Computed values

compound; symmetry; system; theory; remark; result
CuPd4In; Cmmm; -; PBEsol+DMFT; -; "maximum dynamically screened moment of a d shell in the paramagnetic state 0.019 μ_B; highest instantaneous on-site magnetic moment of the d electrons 0.641 μ_B; effective mass enhancement 1.030"
Ir2MnSi; Fm-3m; -; PBEsol+DMFT; -; "maximum dynamically screened moment of a d shell in the paramagnetic state 3.761 μ_B; highest instantaneous on-site magnetic moment of the d electrons 3.883 μ_B"
Al2Mn2Si; P-3m1; -; PBEsol+DMFT; -; "maximum dynamically screened moment of a d shell in the paramagnetic state 1.572 μ_B; highest instantaneous on-site magnetic moment of the d electrons 2.408 μ_B; effective mass enhancement 3.273"
In5Ni4Fe; P4/mmm; -; PBEsol+DMFT; -; "maximum dynamically screened moment of a d shell in the paramagnetic state 1.683 μ_B; highest instantaneous on-site magnetic moment of the d electrons 2.198 μ_B; effective mass enhancement 2.717"
Ni3Co3FeMn; Cccm; -; PBEsol+DMFT; -; "maximum dynamically screened moment of a d shell in the paramagnetic state 3.298 μ_B; highest instantaneous on-site magnetic moment of the d electrons 3.517 μ_B"
V3Sr2O8; C2/m; -; PBEsol+DMFT; -; "maximum dynamically screened moment of a d shell in the paramagnetic state 1.004 μ_B; highest instantaneous on-site magnetic moment of the d electrons 1.563 μ_B"
Rh7Zn; Fm-3m; -; PBEsol+DMFT; -; "maximum dynamically screened moment of a d shell in the paramagnetic state 0.120 μ_B; highest instantaneous on-site magnetic moment of the d electrons 1.329 μ_B; effective mass enhancement 1.225"
MoTaSnS6; P3m1; -; PBEsol+DMFT; -; "maximum dynamically screened moment of a d shell in the paramagnetic state 0.253 μ_B; highest instantaneous on-site magnetic moment of the d electrons 1.855 μ_B; effective mass enhancement 1.088"
MAX-phase GaTi2C; -; uniaxial [0001] strain of -1.2%; PBEsol+DMFT; -; "maximum dynamically screened moment of a d shell in the paramagnetic state 0.093 μ_B; highest instantaneous on-site magnetic moment of the d electrons 1.548 μ_B; effective mass enhancement 1.107"
C15 LaFe2; Fd-3m; -; PBEsol+DMFT; -; "maximum dynamically screened moment of a d shell in the paramagnetic state 1.809 μ_B; highest instantaneous on-site magnetic moment of the d electrons 2.394 μ_B; effective mass enhancement 3.871"
V5S8; C2/m; (100) in-plane biaxial strain of +1.5%, no out-of-plane cell relaxation; PBEsol+DMFT; -; "maximum dynamically screened moment of a d shell in the paramagnetic state 2.137 μ_B; highest instantaneous on-site magnetic moment of the d electrons 2.509 μ_B; effective mass enhancement 2.452"
Mn2HfBa3O9; P3m1; -; PBEsol+DMFT; -; "maximum dynamically screened moment of a d shell in the paramagnetic state 2.968 μ_B; highest instantaneous on-site magnetic moment of the d electrons 3.171 μ_B"
PtPdLaGe2; F222; I-4m2 ordering; PBEsol+DMFT; -; "maximum dynamically screened moment of a d shell in the paramagnetic state 0.007 μ_B; highest instantaneous on-site magnetic moment of the d electrons 0.740 μ_B; effective mass enhancement 1.007"
CoFePd2; Imm2; -; PBEsol+DMFT; -; "maximum dynamically screened moment of a d shell in the paramagnetic state 2.746 μ_B; highest instantaneous on-site magnetic moment of the d electrons 2.903 μ_B"
MnFeIn; Pnma; -; PBEsol+DMFT; -; "maximum dynamically screened moment of a d shell in the paramagnetic state 3.230 μ_B; highest instantaneous on-site magnetic moment of the d electrons 3.446 μ_B"
Pd3Co; P4/nmm; -; PBEsol+DMFT; -; "maximum dynamically screened moment of a d shell in the paramagnetic state 1.518 μ_B; highest instantaneous on-site magnetic moment of the d electrons 1.899 μ_B; effective mass enhancement 2.957"
YCrFeCoC; Pmmm; -4.5% biaxial strain in the (001) plane; PBEsol+DMFT; -; "maximum dynamically screened moment of a d shell in the paramagnetic state 1.218 μ_B; highest instantaneous on-site magnetic moment of the d electrons 2.260 μ_B; effective mass enhancement 2.104"
Hf2MnCo3; P63/mmc; -; PBEsol+DMFT; not the ground state; "maximum dynamically screened moment of a d shell in the paramagnetic state 1.782 μ_B; highest instantaneous on-site magnetic moment of the d electrons 2.613 μ_B; effective mass enhancement 2.552"
L12 Pd3Cr; -; (001) in-plane biaxial strain of +1.6%, no out-of-plane cell relaxation; PBEsol+DMFT; -; "maximum dynamically screened moment of a d shell in the paramagnetic state 4.366 μ_B; highest instantaneous on-site magnetic moment of the d electrons 4.449 μ_B"
WTiO4; C2/m; -; PBEsol+DMFT; -; "maximum dynamically screened moment of a d shell in the paramagnetic state 0.071 μ_B; highest instantaneous on-site magnetic moment of the d electrons 1.203 μ_B; effective mass enhancement 1.035"
MnCuSrGe2; I-4m2; -; PBEsol+DMFT; -; "maximum dynamically screened moment of a d shell in the paramagnetic state 3.144 μ_B; highest instantaneous on-site magnetic moment of the d electrons 3.372 μ_B"
Nb5Ga2C3; R-3m; -; PBEsol+DMFT; -; "maximum dynamically screened moment of a d shell in the paramagnetic state 0.058 μ_B; highest instantaneous on-site magnetic moment of the d electrons 1.695 μ_B; effective mass enhancement 1.071"
FeSi-type CrGe; -; -; PBEsol+DMFT; -; "maximum dynamically screened moment of a d shell in the paramagnetic state 0.905 μ_B; highest instantaneous on-site magnetic moment of the d electrons 2.196 μ_B; effective mass enhancement 1.964"
MnCaF6; P312; -; PBEsol+DMFT; -; "maximum dynamically screened moment of a d shell in the paramagnetic state 2.955 μ_B; highest instantaneous on-site magnetic moment of the d electrons 3.105 μ_B"